| Crystal | Case | Theory | Remark | ΔE_ads for the molecularly adsorbed state (negative = stable) [eV] |
|---|---|---|---|---|
| bare TiN(100) | hydridodimethylaluminium adsorbed on a full inhibitor layer of aniline (bound by aniline → C6H6N* + ½ H2; 4.5 per nm²), less one molecule per cell,, 1.78 nm² cell | optB88-vdW//r2SCAN+rVV10 | not checked against measurements | -1.83 |
| Mo (110), bare | MoCl5 adsorbed on a full inhibitor layer of iodoethane (bound by EtI → C2H5* + I*; 2.6 per nm²), 1.54 nm² cell | optB88-vdW//r2SCAN+rVV10 | not checked against measurements; the inhibitors move aside, over an unknown barrier | -3.98 |
| hydroxylated hexagonal La2O3(0001), with 10.0 OH per nm² | tetrakis(dimethylamido)hafnium adsorbed on a full inhibitor layer of butanethiol (bound by BuSH + OH* → C4H9S* + H2O; 5.8 per nm²), less one molecule per cell,, 1.20 nm² cell | rev-vdW-DF2//r2SCAN+rVV10 | not checked against measurements; the slab has a lower form; the surface has many forms, and lower ones may exist | -0.62 |
| Cu (111), bare | tricarbonyl(trimethylenemethane)ruthenium adsorbed on a full inhibitor layer of butyl(dimethylamino)dimethylsilane (bound by SiMe2(nBu)(NMe2) → SiC8H20N* + ½ H2; 1.3 per nm²), less one molecule per cell,, 1.48 nm² cell | r2SCAN+rVV10 | not checked against measurements | -1.19 |
| Ru (0001), bare | imidazole adsorbed, 1.01 nm² cell | rev-vdW-DF2//r2SCAN+rVV10 | this method missed its lab check on desorption | -1.70 |
| bare amorphous Al2O3 | HfCl4 adsorbed on a full inhibitor layer of aniline (bound by aniline → C6H6N* + H*; 2.7 per nm²), 1.11 nm² cell | ωB97M-V//r2SCAN+rVV10 | not checked against measurements; one patch of a glass that a learned potential made | -1.50 |
| disordered RuO₂ layer on Ru(0001), with 3.8 OH per nm² (a model of ruthenium's native oxide) | MoO2Br2 adsorbed, 1.57 nm² cell | r2SCAN+rVV10 | not checked against measurements; includes a change of the surface's moments; one patch of a glass that a learned potential made; the adsorbed molecule has a nearly broken bond | -2.44 |
| amorphous WO₃ with 4.1 OH/nm² (model of the native oxide on W) | tetrakis(dimethylamido)molybdenum adsorbed, 1.46 nm² cell | HSE06-D3(BJ)//r2SCAN+rVV10 | not checked against measurements; one patch of a glass that a learned potential made | -1.29 |